Computed values

| formula | symmetry | case | method | remark | result |
|---|---|---|---|---|---|
| cubic In2O3 | - | interstitial lithium atom, q = +1, n_def = 1 × 10²⁰ cm⁻³, no scattering by free carriers | HSE06 (partly with r²SCAN force constants) + T-matrix and Boltzmann transport | the same calculation in r2SCAN missed its lab check on dopants that give free carriers; the defect's scattering is probably a little low | lattice thermal conductivity at 300 K (with only the defect's force-constant change, as if it had no mass) 12.0 W/(m K) |
| beta-Ga2O3 | C2/m | C on O's site next to interstitial H, charge 0, spin 1/2, on the O site with 3 Ga at a mean 1.91 Å, about Cs symmetry, nucleus: Ga with 5 O at 1.94 to 2.08 Å and 1 C at 2.09 Å, 2.09 Å from the atom with the most spin, mean of 2 alike | r²SCAN on HSE06 geometries | this charge is never the stable one | quadrupole coupling eQVzz/h of ⁶⁹Ga -10.1 MHz; net spin on the atom (in its Voronoi cell) 0.050 electrons |
| wurtzite GaN | P63mc | Pb on Ga's site, net spin 1 μB at charge 0 and 0 μB at charge -1 | HSE06 + one-dimensional multiphonon theory | such values missed their lab check badly, and real capture can be far faster | direct multiphonon capture cross-section at 300 K (electron capture at charge 0) 2.9e-15 cm²; direct multiphonon capture cross-section at 150 K (electron capture at charge 0) 8.5e-16 cm²; direct multiphonon capture cross-section at 450 K (electron capture at charge 0) 5.4e-15 cm²; direct multiphonon capture coefficient at 300 K (electron capture at charge 0) 7.4e-08 cm³/s; activation energy of the capture cross-section near 300 K (electron capture at charge 0) 0.05 eV |
| neutral F atom interacting with a neutral In atom in vacuum | - | lowest-energy state found, zero impact parameter, as a function of c.m. collision energy | scalar-relativistic LDA | not checked against measurements | distance of closest approach (at 1000 eV) 0.4789 Å; distance of closest approach (at 3000 eV) 0.3122 Å |
| one W atom on free-standing intact monolayer h-BN under 4% biaxial tension | - | - | RPBE on r²SCAN+rVV10 geometries | not checked against measurements; assumes that the spin changes freely | barrier to pass through the sheet from where it lands 3.22 eV |
| amorphous Ga-Zn oxide (Ga:Zn = 5:1) | - | O atom (bonded to 2 Ga and 1 Zn at 1.81 to 2.02 Å), defect-free, quenched sample 2 | HSE06 on r²SCAN geometries | such values missed their lab check; a learned potential made the glass | quadrupole coupling C_Q of ¹⁷O 6.34 MHz |
| Al(CH3CH(CH2)CH3)2(CH3CH(CH3)O) adsorbed on Al-terminated Al3Ti(110) | - | - | r²SCAN+rVV10//rev-vdW-DF2 | the same calculation in rev-vdW-DF2 missed its lab check; some starts fell apart, so it may be short-lived | adsorption energy (negative if bound) -2.08 eV; formation energy (against Al(s), CH4(g), H2O(g) and H2(g)) 5.28 eV |
| clean TiN(100) | - | reaction RuO4 → RuO3* + O* at a full inhibitor layer of pivalic acid (bound by tBuCOOH → C5H9O2* + ½ H2; 3.9 per nm²), 1.78 nm² surface unit cell, gas-phase pressure of 10 Pa | transition-state theory on r²SCAN+rVV10 | not checked against measurements; each molecule is taken to wait as the bound ion; from a constrained structure, not a true saddle; its electronic state is in doubt; the adsorbed precursor is ionized, so this holds only at about one per cell; the reference layer relaxed to a lower form; the top may be a constrained point on the way into the layer; with estimated vibrations | log10 of the net rate per site in s⁻¹, ignoring competing reactions (150 °C) -3.1; log10 of the net rate per site in s⁻¹, ignoring competing reactions (250 °C) -1.9; log10 of the net rate per site in s⁻¹, ignoring competing reactions (350 °C) -1.4 |
| reactant complex of the gas-phase reaction Hf(N(CH3)2)3Cp + HOSiH2OSiH2OH → Hf(OSiH2OSiH2OH)(N(CH3)2)3 + CpH | - | singlet; path: proton relay through the neighboring OH; second reactant: a molecular model of a pair of neighbouring silanols; surface modeled: silica | r²SCAN-D4//ωB97X-D3(BJ) | not checked against measurements | enthalpy at 298 K relative to the separated reactants -73.7 kJ/mol |
| gas-phase dissociation Ga(CH2SiMe3)Cl2⁺ → GaCl2⁺ + CH2SiMe3 | - | - | ωB97M-V//ωB97X-D3(BJ) | not checked against measurements | dissociation energy at 0 K 1.99 eV |
| marcasite-type CuSe2 | - | relaxed using the r2SCAN functional, c the shortest axis and b the longest | r²SCAN | - | ballistic conductance per area (across the (001) plane) 0.525 ×10¹⁵ S/m²; ballistic conductance per area (across the (100) plane) 0.613 ×10¹⁵ S/m²; ballistic conductance per area (across the (010) plane) 0.456 ×10¹⁵ S/m²; ballistic conductance per area (across the (110) plane) 0.587 ×10¹⁵ S/m²; ballistic conductance per area (across the (101) plane) 0.555 ×10¹⁵ S/m²; ballistic conductance per area (across the (011) plane) 0.532 ×10¹⁵ S/m² |
| fragmentation of adsorbed SiF3CH3 into CH3 and SiF3 adspecies on Si-terminated t-MoSi2(112) | - | - | RPBE//rev-vdW-DF2 | not checked against measurements | reaction energy (each species adsorbed separately) -0.79 eV |
| rutile SnO2 | - | oxygen vacancy paired with nitrogen substituting for oxygen, charge +2, spin 1/2, about C2v symmetry, nucleus: O with 3 Sn at 2.06 to 2.08 Å, 2.99 Å from the atom with the most spin, mean of 4 alike | r²SCAN on HSE06 geometries | in a test radical the isotropic part was over 25% off the all-electron value | isotropic ¹⁷O hyperfine coupling a -0.34 MHz; axial ¹⁷O hyperfine coupling b (A∥ = a + 2b) -1.65 MHz |
| Ru substituting for Al at the Σ3 (111)[1-10] symmetric tilt grain boundary in NiAl with the CsCl structure | - | Al-site substitution at the loosest site, GB area per solute 0.57 nm² | r²SCAN | not checked against measurements | segregation energy from a substitutional site in bulk NiAl (negative if bound) -0.62 eV |
| MgO | Fm-3m | vacancy of Mg next to interstitial H, charge +1, spin 1, about Cs symmetry, nucleus: O with 5 Mg at 2.05 to 2.09 Å, 3.03 Å from the atom with the most spin, mean of 2 alike | HSE06 | HSE06, which gave the structure, may spread the hole too far | isotropic ¹⁷O hyperfine coupling a -6.10 MHz; axial ¹⁷O hyperfine coupling b (A∥ = a + 2b) -8.66 MHz; quadrupole coupling eQVzz/h of ¹⁷O -1.60 MHz; field-gradient asymmetry η 0.35; net spin on the atom (in its Voronoi cell) 0.116 electrons; net s spin on the atom (in its PAW sphere) 0.003 electrons |
| (Ca, Hf)-codoped w-GaN with Ca on 4.17% and Hf on 4.17% of cation sites | - | σ = 0, monodomain, single SQS configuration, Ga44Ca2Hf2N48 | r²SCAN+rVV10 | not checked against measurements | piezoelectric constant e33 0.99 C/m²; piezoelectric constant e31 -0.46 C/m²; piezoelectric constant e15 -0.31 C/m²; piezoelectric constant e31,f of a clamped film -0.77 C/m² |